According to HSE, a neutral Cd-on-Mg antisite (CdMg) in CdMgSe4Zn2 [#156] (supercell size: 32 atoms) has an avg. 1NN radial relaxation around the defect (+ outward, − inward) of 0.066 Å and a maximum host-atom displacement Δr_max of 0.072 Å.

According to r²SCAN, a neutral Nb vacancy (VNb) in C2N2NbTa3 [#156] (supercell size: 32 atoms) has an avg. 1NN radial relaxation around the defect (+ outward, − inward) of 0.136 Å and a maximum host-atom displacement Δr_max of 0.369 Å.

According to r²SCAN, a neutral Co vacancy (next to 4 Al and 4 Ga) in Co4GaAl3 [Pmmm] (32-atom cell) has an avg. 1NN radial relaxation around the defect (+ outward, − inward) of -0.080 Å and a maximum host-atom displacement Δr_max of 0.092 Å.

At the r²SCAN level, a neutral Si-on-Pt antisite (SiPt) (site 2 of 3) in Pt4Sc2Si3Zn [#115] (supercell size: 30 atoms) shows an avg. 1NN radial relaxation around the defect (+ outward, − inward) of 0.028 Å and a maximum host-atom displacement Δr_max of 0.066 Å.

According to r²SCAN, a neutral P vacancy (VP) (next to 2 La and 4 Y) in LaP2Y [#123] (supercell size: 32 atoms) has an avg. 1NN radial relaxation around the defect (+ outward, − inward) of 0.097 Å and a maximum host-atom displacement Δr_max of 0.146 Å.

According to r²SCAN, a neutral Hf vacancy (VHf) in HfIrRh2 [#123] (supercell size: 32 atoms) has an avg. 1NN radial relaxation around the defect (+ outward, − inward) of -0.073 Å and a maximum host-atom displacement Δr_max of 0.093 Å.

At the r²SCAN level, a neutral Hf vacancy in Hf2TiNi4Ge4 [Immm] (33-atom cell) shows an avg. 1NN radial relaxation around the defect (+ outward, − inward) of -0.019 Å and a maximum host-atom displacement Δr_max of 0.138 Å.

At the GGA-PBEsol level, a neutral O vacancy (VO) (site 4 of 4) in monazite europium orthophosphate (supercell size: 24 atoms) shows an avg. 1NN radial relaxation around the defect (+ outward, − inward) of 0.005 Å and a maximum host-atom displacement Δr_max of 0.397 Å.

At the r²SCAN level, a neutral B-on-Al antisite (BAl) (site 1 of 5) in Al5As3BN3 [#156] (supercell size: 48 atoms) (remark: doubtful: the result may have an error that comes from the set-up or the analysis) shows an avg. 1NN radial relaxation around the defect (+ outward, − inward) of -0.424 Å.

According to r²SCAN, a neutral Ni-on-Pd antisite (NiPd) in FeNiPdPt [#119] (supercell size: 32 atoms) has an avg. 1NN radial relaxation around the defect (+ outward, − inward) of -0.049 Å and a maximum host-atom displacement Δr_max of 0.059 Å.

According to r²SCAN+D3(BJ), a neutral Se vacancy (VSe) (site 2 of 8) in ordered In0.75Ga0.25Se [#1] (supercell size: 32 atoms) has an avg. 1NN radial relaxation around the defect (+ outward, − inward) of -0.193 Å and a maximum host-atom displacement Δr_max of 0.466 Å.

According to r²SCAN, a neutral K vacancy (VK) in HgKNaTe2 [#119] (supercell size: 25 atoms) has an avg. 1NN radial relaxation around the defect (+ outward, − inward) of 0.056 Å and a maximum host-atom displacement Δr_max of 0.110 Å.

At the r²SCAN level, a neutral O vacancy (Vac(O)) (2-fold site) in ClO3PbV [#62] (supercell size: 48 atoms) shows an avg. 1NN radial relaxation around the defect (+ outward, − inward) of 0.270 Å and a maximum host-atom displacement Δr_max of 1.175 Å.

At the r²SCAN level, a neutral Ge vacancy in SnIn2GeP4 [Fmm2] (32-atom cell) shows an avg. 1NN radial relaxation around the defect (+ outward, − inward) of -0.068 Å and a maximum host-atom displacement Δr_max of 0.310 Å.

According to HSE, a neutral Cd vacancy in MgCdSeTe [Cc] (32-atom cell) has an avg. 1NN radial relaxation around the defect (+ outward, − inward) of -0.353 Å and a maximum host-atom displacement Δr_max of 0.880 Å.

According to r²SCAN, a neutral O vacancy in Sr2ZrAlO6 [Fm-3m] (30-atom cell) has an avg. 1NN radial relaxation around the defect (+ outward, − inward) of 0.165 Å and a maximum host-atom displacement Δr_max of 0.436 Å.

At the r²SCAN level, a neutral In vacancy (VIn) in InPtZr6 [#200] (supercell size: 32 atoms) shows an avg. 1NN radial relaxation around the defect (+ outward, − inward) of -0.003 Å and a maximum host-atom displacement Δr_max of 0.008 Å.

At the r²SCAN level, a neutral Ga vacancy (VGa) (site 2 of 3) in Al3Ga3InP7 [#160] (supercell size: 42 atoms) shows an avg. 1NN radial relaxation around the defect (+ outward, − inward) of -0.061 Å and a maximum host-atom displacement Δr_max of 0.104 Å.

At the r²SCAN level, a neutral Pd vacancy in CaY2Pd [P4/mmm] (32-atom cell) shows an avg. 1NN radial relaxation around the defect (+ outward, − inward) of 0.007 Å and a maximum host-atom displacement Δr_max of 0.050 Å.

According to r²SCAN, a neutral In-on-Sn antisite (InSn) in Ag3In4Sn [#156] (supercell size: 32 atoms) has an avg. 1NN radial relaxation around the defect (+ outward, − inward) of -0.011 Å and a maximum host-atom displacement Δr_max of 0.258 Å.

At the GGA-PBEsol level, a neutral U vacancy in USb [Fm-3m] (32-atom cell) shows an avg. 1NN radial relaxation around the defect (+ outward, − inward) of -0.101 Å and a maximum host-atom displacement Δr_max of 0.101 Å.

According to HSE, a neutral S vacancy (VS) (next to 3 Hg and 1 Zn) in Hg3MgS6Zn2 [#8] (supercell size: 36 atoms) has an avg. 1NN radial relaxation around the defect (+ outward, − inward) of -0.244 Å and a maximum host-atom displacement Δr_max of 0.714 Å.

At the r²SCAN level, a neutral Ag vacancy (VAg) (next to 8 Ag and 4 In) in Ag12In3Sn [#69] (supercell size: 32 atoms) shows an avg. 1NN radial relaxation around the defect (+ outward, − inward) of -0.036 Å and a maximum host-atom displacement Δr_max of 0.097 Å.

According to r²SCAN, a neutral C vacancy (VC) (site 4 of 5) in C5Hf2MoZr2 [#160] (supercell size: 30 atoms) has an avg. 1NN radial relaxation around the defect (+ outward, − inward) of 0.188 Å and a maximum host-atom displacement Δr_max of 0.295 Å.

At the r²SCAN level, a neutral Fe vacancy (VFe) in A-site-ordered perovskite Cu3Fe4O12Sr (supercell size: 40 atoms) shows an avg. 1NN radial relaxation around the defect (+ outward, − inward) of 0.200 Å and a maximum host-atom displacement Δr_max of 0.218 Å.

According to r²SCAN, a neutral Pt vacancy (VPt) (next to 8 Fe and 4 Ni) in Fe4Ni5Pt3 [#123] (supercell size: 48 atoms) has an avg. 1NN radial relaxation around the defect (+ outward, − inward) of -0.046 Å and a maximum host-atom displacement Δr_max of 0.084 Å.

At the r²SCAN level, a neutral Ca vacancy (VCa) in Ca2FeLaO6 [#148] (supercell size: 40 atoms) (remark: not the ground state) shows an avg. 1NN radial relaxation around the defect (+ outward, − inward) of 0.226 Å and a maximum host-atom displacement Δr_max of 0.746 Å.

At the r²SCAN level, a neutral Ti-on-Ga antisite (next to 1 Cu, 3 Ga and 7 Ti) in Ti3CuGa3 [C2/m] (42-atom cell) shows an avg. 1NN radial relaxation around the defect (+ outward, − inward) of 0.027 Å and a maximum host-atom displacement Δr_max of 0.330 Å.

At the r²SCAN level, a neutral N vacancy (VN) (next to 3 Hf and 3 Zr) in C3Hf3NZr [#8] (supercell size: 48 atoms) shows an avg. 1NN radial relaxation around the defect (+ outward, − inward) of 0.086 Å and a maximum host-atom displacement Δr_max of 0.097 Å.

At the r²SCAN level, a neutral Al vacancy (site 1 of 2) in Y3AlO6 [R-3] (40-atom cell) shows an avg. 1NN radial relaxation around the defect (+ outward, − inward) of 0.205 Å and a maximum host-atom displacement Δr_max of 0.212 Å.

At the r²SCAN+D3(BJ) level, a neutral S vacancy (Vac(S)) (site 2 of 5) in Mo3S5Se3V [#156] (supercell size: 36 atoms) shows an avg. 1NN radial relaxation around the defect (+ outward, − inward) of 0.005 Å and a maximum host-atom displacement Δr_max of 0.111 Å.

According to r²SCAN, a neutral P-on-Al antisite (PAl) (next to 4 P) in Al5GaP3Sb3 [#25] (supercell size: 24 atoms) has an avg. 1NN radial relaxation around the defect (+ outward, − inward) of 0.044 Å and a maximum host-atom displacement Δr_max of 0.135 Å.